Computed values

GGA-PBEsol run on TaCu2LiSeS3 [Imm2, #44] (remark: doubtful) finished: reciprocal of the direction-averaged inverse hole effective mass = 0.785 m_e
revTPSS run on K2NiF4-type Ca2GeO4, (001)-plane biaxial strain: -0.75% finished: reciprocal of the direction-averaged inverse hole effective mass = 1.242 m_e, energy difference ΔE with respect to the unstrained lattice = 1.727 meV per atom, mean biaxial stress (tension positive) = -2.003 GPa
DFT-LDA run on Si2H2Cl4 [P2_1/c, #14] (remark: doubtful) finished: reciprocal of the direction-averaged inverse hole effective mass = 2.158 m_e
SCAN run on BeO [P4_2/mnm, #136], ε_biax = +3% in the (100) plane, all other strains zero finished: reciprocal of the direction-averaged inverse hole effective mass = 1.318 m_e, median energy of optical transitions = 14.62 eV, energy difference ΔE with respect to the unstrained lattice = 19.08 meV per atom, mean biaxial stress (tension positive) = 14.49 GPa
r2SCAN meta-GGA run on monoclinic In2Ge2O7, shear strain of +4.5% between the [001] and [010] directions finished: reciprocal of the direction-averaged inverse hole effective mass = 1.320 m_e, energy difference ΔE with respect to the unstrained lattice = 5.542 meV per atom, shear stress τ = 3.019 GPa
r²SCAN+D3(BJ) run on C16H10HgN4O2 [P-1, #2] finished: reciprocal of the direction-averaged inverse hole effective mass = 1.753 m_e, VRH shear modulus G = 6.98 GPa, Hill-averaged Young's modulus = 18.35 GPa, ν_H = 0.314
r²SCAN+D3(BJ) run on C8H9NTe [P-1, #2] (remark: doubtful) finished: reciprocal of the direction-averaged inverse hole effective mass = 3.944 m_e
r2SCAN meta-GGA run on Al2In3P4As [R3m, #160] finished: reciprocal of the direction-averaged inverse hole effective mass = 0.248 m_e
r2SCAN meta-GGA run on Ga2AuAgSe4 [I-4, #82] (remark: doubtful: the gap is so narrow that the bands may be inverted) finished: reciprocal of the direction-averaged inverse hole effective mass = 0.084 m_e
r²SCAN+rVV10 run on PbLa2ZrO6 [R32] finished: reciprocal of the direction-averaged inverse hole effective mass = 2.086 m_e
TASK run on Ga2B2P3Sb [R3m, #160], (0001)-plane biaxial strain: +4.5% finished: reciprocal of the direction-averaged inverse hole effective mass = 0.188 m_e
SCAN run on ThK4O4 [C2/m, #12] (remark: doubtful) finished: reciprocal of the direction-averaged inverse hole effective mass = 3.320 m_e
r2SCAN meta-GGA run on ScAsO4 [P2_1/c, #14] finished: reciprocal of the direction-averaged inverse hole effective mass = 2.069 m_e, VRH shear modulus G = 120.8 GPa, Hill-averaged Young's modulus = 303.5 GPa, ν_H = 0.256, v_L (polycrystal) = 8.687 km/s
r²SCAN+D3(BJ)-ATM run on BaSbTe2F [P2_1/c, #14] finished: reciprocal of the direction-averaged inverse hole effective mass = 0.505 m_e
GGA-PBEsol run on Sn2HfSiO8 [Pmmm, #47] finished: reciprocal of the direction-averaged inverse hole effective mass = 1.977 m_e
PBEsol+D3 run on BiOF [R-3m], +1.5% shear strain between [1-100] and [0001] finished: reciprocal of the direction-averaged inverse hole effective mass = 1.524 m_e, energy difference ΔE with respect to the unstrained lattice = 0.440 meV per atom, shear stress τ = 0.626 GPa
GGA-PBEsol run on ScCsTe2 [P6_3/mmc, #194] finished: reciprocal of the direction-averaged inverse hole effective mass = 0.327 m_e, VRH shear modulus G = 18.49 GPa, Hill-averaged Young's modulus = 46.50 GPa, C11 = 51.19 GPa, C12 = 19.94 GPa
GGA-PBEsol run on Ba2Pd2TeSeO12 [C2] finished: reciprocal of the direction-averaged inverse hole effective mass = 3.349 m_e, VRH shear modulus G = 41.46 GPa, Hill-averaged Young's modulus = 109.5 GPa, ν_H = 0.321, v_L (polycrystal) = 5.300 km/s
DFT-LDA run on H6SeSBr2 [R3m, #160], (0001)-plane biaxial strain: -0.5% finished: reciprocal of the direction-averaged inverse hole effective mass = 0.772 m_e
r²SCAN+D4 run on RbMg4Bi3 [P4/mmm] finished: reciprocal of the direction-averaged inverse hole effective mass = 0.445 m_e
rVV10 run on C2Cl4N3P [Cmcm, #63], P = 1.5 GPa finished: reciprocal of the direction-averaged inverse hole effective mass = 1.515 m_e
r2SCAN meta-GGA run on Zn3SiGe2C3S3 [P31c, #159] finished: reciprocal of the direction-averaged inverse hole effective mass = 0.515 m_e, ΔE relative to the P31m ordered structure (67% unlike pairs) = 2.302 meV per atom
GGA-PBEsol run on Ca4Mg2As2BiSb [Cm], -0.5% uniaxial strain along [001] finished: reciprocal of the direction-averaged inverse hole effective mass = 0.444 m_e, energy difference ΔE with respect to the unstrained lattice = 0.108 meV per atom, uniaxial stress (tension positive) = -0.220 GPa
SCAN run on InAl3BN5 [Cm] (remark: doubtful) finished: reciprocal of the direction-averaged inverse hole effective mass = 1.008 m_e
r2SCAN meta-GGA run on Mo2TiHfO10 [P-1, #2], under uniaxial strain of +2.4% in the [001] direction, other dimensions fixed (remark: doubtful) finished: reciprocal of the direction-averaged inverse hole effective mass = 6.797 m_e
GAM run on C26H34N4 [P-1, #2] (remark: doubtful) finished: reciprocal of the direction-averaged inverse hole effective mass = 3.085 m_e
GGA-PBEsol run on RbLiGeF6 [P312] (remark: doubtful) finished: reciprocal of the direction-averaged inverse hole effective mass = 7.825 m_e
DFT-LDA run on C2Cl3N [Cmc2_1, #36], P = 3 GPa finished: reciprocal of the direction-averaged inverse hole effective mass = 1.745 m_e
HSE06 hybrid DFT run on AuAgLa2O4 [P-1, #2], +2% [010] uniaxial strain (remark: doubtful) finished: reciprocal of the direction-averaged inverse hole effective mass = 0.852 m_e
r2SCAN meta-GGA run on zinc blende BeS, (111)-plane biaxial strain: +0.75% finished: reciprocal of the direction-averaged inverse hole effective mass = 0.495 m_e, energy difference ΔE with respect to the unstrained lattice = 1.116 meV per atom, mean biaxial stress (tension positive) = 1.732 GPa
GGA-PBEsol run on Sn2HfS4Se2 [P-3m1, #164] finished: reciprocal of the direction-averaged inverse hole effective mass = 0.452 m_e
r2SCAN meta-GGA run on 10H-ZnS finished: reciprocal of the direction-averaged inverse hole effective mass = 0.441 m_e; vs lab value: ZnS (phase not stated): hole mass = 0.59 m_e